At the PBEsol level, Mn substituting for Fe (next to 8 Fe) in Fe5Si3 (Im-3m) (5% Mn) shows a mean density of states in a window of roughly ±0.4 eV centred on EF of 0.567 states/eV per atom, a spin polarization near the Fermi level of 32.27 %, a cell spin magnetic moment of 14.55 μB and a largest single-site spin moment (m_max) of 2.501 μB.
According to MS2, a Bi-for-Ru substitution (BiRu) in pyrite-type RuO2 (site fraction 1/8) has a mean density of states in a window of roughly ±0.4 eV centred on EF of 0.536 states/eV per atom.
At the HSE12s level, Hf substituting for La (next to 12 Ge) in La2IrGe3 (P6/mmm) (1 in 8) shows a mean density of states in a window of roughly ±0.4 eV centred on EF of 0.340 states/eV per atom.
At the PBEsol level, an Ag-for-Zn substitution (AgZn) (site 1 of 2) in Zn3La4Si5 (P-6m2, No. 187) (site fraction 1/9) shows a mean density of states in a window of roughly ±0.4 eV centred on EF of 0.479 states/eV per atom.
According to BLYP, SnAuPd4Cu2 (Amm2, No. 38) has a mean density of states in a window of roughly ±0.4 eV centred on EF of 0.348 states/eV per atom.
At the BEEF-vdW level, a P-for-Te substitution (PTe) (next to 2 Pt and 1 Sn) in PtSnS2Te2 (Imm2, No. 44) (site fraction 1/8) shows a mean density of states in a window of roughly ±0.4 eV centred on EF of 0.227 states/eV per atom.
At the PBEsol level, Al4Co8NbTi3 (Pm-3m, No. 221) shows a mean density of states in a window of roughly ±0.4 eV centred on EF of 0.604 states/eV per atom, a spin polarization near the Fermi level of 34.86 %, a largest single-site spin moment (m_max) of 0.677 μB, an E_MCA (positive: easy axis, negative: easy plane) of 0.000 meV/atom, an E_MCA/V (easy axis positive) of 0.000 MJ/m³ and an orbital contribution to the magnetic moment of the most magnetic element of 0.017 μB.
At the r²SCAN level, Al substituting for Ni (next to 9 Ni and 3 Pd) in Pt2PdNi4 (R3m) (25% Al) shows a mean density of states in a window of roughly ±0.4 eV centred on EF of 0.741 states/eV per atom, a spin polarization near the Fermi level of -38.16 %, a cell spin magnetic moment of 2.777 μB and a largest single-site spin moment (m_max) of 1.028 μB.
According to HSE06, Cd substituting for Mg (next to 10 Al and 2 Mg) in Mg3Al13 (Amm2) (1 in 6) has a mean density of states in a window of roughly ±0.4 eV centred on EF of 0.310 states/eV per atom.
At the r²SCAN level, a neutral Sb vacancy defect (VSb) (4-fold site) in PdCeSb2 (P4/nmm, No. 129) (32-site supercell) (remark: doubtful: the average over energy may be far from the value at the Fermi level itself, and can even change the other way) shows a mean density of states in a window of roughly ±0.4 eV centred on EF of 1.828 states/eV per atom.
At the LDA level, a N-for-Cl substitution (NCl) (site 2 of 4) in Sc5CCl8 (C2/m, No. 12) (site fraction 1/16) shows a mean density of states in a window of roughly ±0.4 eV centred on EF of 0.384 states/eV per atom.
At the r²SCAN level, a Pd-for-Ni substitution (PdNi) in Al4NiRu3 (Pmmm, No. 47) (site fraction 1/4) shows a mean density of states in a window of roughly ±0.4 eV centred on EF of 0.502 states/eV per atom.
At the PBEsol level, a vanadium-for-Ni substitution in L12 Ni3Pt (Pm-3m, No. 221) (site fraction 1/24) shows a mean density of states in a window of roughly ±0.4 eV centred on EF of 1.521 states/eV per atom, a spin polarization near the Fermi level of -39.03 % and a largest single-site spin moment (m_max) of 0.639 μB.
At the HSE06 level, Cd substituting for Zr in Zr4Co7Ge6 (Im-3m) (1 in 8) (remark: doubtful: the average over energy may be far from the value at the Fermi level itself, and can even change the other way) shows a mean density of states in a window of roughly ±0.4 eV centred on EF of 0.156 states/eV per atom.
At the r2SCAN+D3(BJ) level, a neutral La vacancy defect (VLa) (next to 3 Bi and 3 Te) in Bi3La8Te4Se (R-3m, No. 166) (32-site supercell) shows a mean density of states in a window of roughly ±0.4 eV centred on EF of 0.467 states/eV per atom.
According to HSE06, a neutral Ni-on-Si antisite (9-fold site) in Hf2ZrNi4Si4 (C2/m) (33-atom cell) has a mean density of states in a window of roughly ±0.4 eV centred on EF of 0.345 states/eV per atom.